## 4H-silicon carbide, C-on-Si antisite neighboring a substitutional vanadium impurity at the Si site, 4H polytype, charge 0, spin 1/2, on the quasi-cubic site of Si and the quasi-cubic site of Si, about C1 symmetry, nucleus: Si with 4 C at 1.87 to 1.89 Å, 3.15 Å from the atom with the most spin
r2SCAN on HSE06 geometries results
remark: the isotropic part lacks core polarization
²⁹Si a_iso: -30.4 MHz
silicon-29 dipolar hyperfine coupling constant (A∥ − A_iso)/2: -2.09 MHz

## diamond cubic silicon, Sb–Te defect pair (Sb_Si–Te_Si), charge 0, spin 1/2, about C3v symmetry, nucleus: Si with 4 Si at 2.36 Å, 4.48 Å from the atom with the most spin, mean of 3 alike
HSE06 results
remark: the cell is far too small for this state; the isotropic part lacks core polarization
²⁹Si a_iso: -15.0 MHz
silicon-29 dipolar hyperfine coupling constant (A∥ − A_iso)/2: -0.14 MHz

## β-silicon nitride, Mg–Si defect pair (Mg_Si–Si_N), charge 0, spin 1/2, on the N site with 3 Si at a mean 1.73 Å, about Cs symmetry, nucleus: Si with 3 N at 1.74 to 1.77 Å and 1 Mg at 2.45 Å, 3.11 Å from the atom with the most spin
DD-PBE0 on HSE06 geometries results
remark: the isotropic part lacks core polarization
²⁹Si a_iso: -548 MHz
silicon-29 dipolar hyperfine coupling constant (A∥ − A_iso)/2: -34.8 MHz